Compound  Space group  Case  Theory  Remark  Result
aqueous hydrolysis of the germanium model compound Ge(GeH3)2(OH)-GeH3 at the Ge-Ge bond  -  model with 3 extra explicit waters, reacting directly in pure water without forming an adduct  ωB97M-V/SMD//B3LYP-D4  this method missed its lab check  ΔG of the reactant complex vs. separated reactants (25 °C) 14.1 kJ mol⁻¹; ΔG(INT) relative to isolated reactants (bond cleaved, new group on central atom, T = 25 °C) 129.5 kJ mol⁻¹; relative Gibbs energy of the post-reaction complex (25 °C, separated reactants as zero) 14.4 kJ mol⁻¹
amorphous SiO_x network with stoichiometry x = 1.75 (represented by Si40O70)  -  reaction Si-Si + HF → Si-F + H-Si of one molecule with one Si-Si bond, at one 2.32 Å bond picked as typical, with the attacked Si bonded to 3 O and 1 Si, and the leaving Si to 2 O and 2 Si at angles of 106°, 106° and 117° to the bond, at the transition state  r²SCAN+rVV10  the glass is a bond-switching model; other bonds change too  imaginary wavenumber ν̃‡ with the spectator glass atoms fixed 893 cm⁻¹; interatomic distance between the attacked and leaving silicon atoms 2.66 Å; distance of the molecule's fluorine atom from the attacked silicon atom 2.10 Å; distance between the attacking molecule's fluorine and the transferring hydrogen 1.28 Å; r(leaving Si···transferred H) 1.72 Å
α-cristobalite SiO2(101) with 4.9 single silanols per nm²  -  etch step (*O)3SiBr + HF(g) + H2O(g) → (*O)2SiBrF + *OH + H2O(g) (HF breaking the Si-O back bond, with H2O as the proton's relay), 1.63 nm² cell  r²SCAN+rVV10  -  final-state length of the newly formed Si–F bond 1.59 Å; final-state length of the newly formed O–H bond 0.96 Å
Lu1 Si1  Cmcm  Cl at an interstitial site  LAK + defect scattering theory  not checked against measurements  orientationally averaged specific residual resistivity (dilute limit) 32.6 μΩ cm per at.%